First-principles data

Hf5N6Sn [#12], +2.4% (010) biaxial strain, out-of-plane dimension fixed; DFT (PBEsol); calculated band gap Eg: 0.00 eV
O4SiZr [#123]; DFT (PBEsol); formation energy per atom: -2.46 eV per atom; vs experimental value: O4SiZr (zircon, I41/amd): formation enthalpy = -2034.2 kJ/mol (298 K)
Cu3Au-type Ir3Ta; DFT (r2SCAN); mean density of states in a window of roughly ±0.2 eV centred on EF: 0.315 states/eV per atom; mean carrier speed at the Fermi energy: 6.535 10⁵ m/s; Voigt–Reuss–Hill shear modulus: 223.7 GPa; E_VRH: 553.8 GPa; C11: 575.8 GPa; C12: 239.7 GPa
HfO8Si2Sn [#119], (001) in-plane biaxial strain of -1.2%; MACE-MPA-0 (machine-learned potential) (remark: without LO-TO splitting); maximum zone-center phonon frequency (no LO-TO splitting): 982 cm^-1
Zr2RuNb2N5 [R3m]; r²SCAN+rVV10 (remark: doubtful); mean density of states in a window of roughly ±0.2 eV centred on EF: 0.261 states/eV per atom
CoGePd [#156]; PW91 (remark: doubtful: it includes the strain energy of another functional's geometry); formation energy per atom: 0.01 eV per atom
Cu2Ni2Ru [#12]; DFT (PBE); magnetic moment per atom: 0.42 μ_B/atom
Cd4MnTe5 [#44]; MACE-MPA-0 (machine-learned potential); bulk modulus: 35 GPa
ordered Ti0.5Zr0.5N [#187]; DFT (PBEsol) (remark: doubtful); mean carrier speed at the Fermi energy: 4.288 10⁵ m/s
Mg2O6TiZr [#38]; DFT (PBE); calculated minimum direct band gap: 3.096 eV
NiAs-type PtSb; LAK; mean density of states in a window of roughly ±0.2 eV centred on EF: 0.413 states/eV per atom; mean carrier speed at the Fermi energy: 8.125 10⁵ m/s
WMo3Se8 [Pmm2], -1.5% biaxial strain in the (010) plane; GFN1-xTB (tight binding) (remark: doubtful: it relaxed to a cell whose proportions differ from the given one's by over 8%); calculated band gap Eg: 1.14 eV
Ag2Cd [#71], (001) in-plane biaxial strain of -1.2%; DFT (PBE); mean density of states in a window of roughly ±0.2 eV centred on EF: 0.306 states/eV per atom; half-trace of the in-plane stress tensor (compression negative): -1.248 GPa
ordered Sn0.25Ge0.75S [#6]; optB88-vdW; bulk modulus: 25 GPa
GeSi5 [#119], external pressure of 2 GPa; DFT (PBEsol) (remark: without LO-TO splitting); maximum zone-center phonon frequency (no LO-TO splitting): 507 cm^-1
Cl4Ti [#13], (001) in-plane biaxial strain of -0.8%; PBE+D3(BJ); E_strain: 0.528 meV atom⁻¹; half-trace of the in-plane stress tensor (compression negative): -0.194 GPa
Be5ZnO6 [Cm]; DFT (PBE); formation energy per atom: -2.47 eV per atom
Hf3Ta5N8 [Pmm2]; WC (remark: doubtful: it includes the strain energy of another functional's geometry); formation energy per atom: -1.73 eV per atom
Si4Ti3V [#6]; PET-MAD-S 1.6 (machine-learned potential); average volume per atom: 14.3 Å³ per atom
Mo2NbSe8W [#25], (010) in-plane biaxial strain of +1.5%; PBE+D3(BJ); maximum distance from W to its first-shell neighbors: 2.548 Å; lattice strain Δd/d0 of the (010) planes: -0.607 %
Ga6NP5 [#21]; DFT (LDA); hole effective mass (harmonic mean over directions): 0.187 m0
CdMnTe2 [#115]; MACE-MPA-0 (machine-learned potential); bulk modulus: 38 GPa; vs experimental value: Cd0.5Mn0.5Te (alloy, zincblende, F-43m): bulk modulus = 40 GPa (ultrasonic)
O9Sn2Sr3Zr [#65], (010) in-plane biaxial strain of +2%; PET-OMAD-S (machine-learned potential); average volume per atom: 13.9 Å³ per atom
Co2Hg9K [#191]; DFT (PBEsol) (remark: doubtful: it relaxed to a cell whose proportions differ from the given one's by over 8%); mean density of states in a window of roughly ±0.4 eV centred on EF: 0.637 states/eV per atom; spin polarization around the Fermi energy: -43.13 %; highest spin magnetic moment among all atomic sites: 1.040 μ_B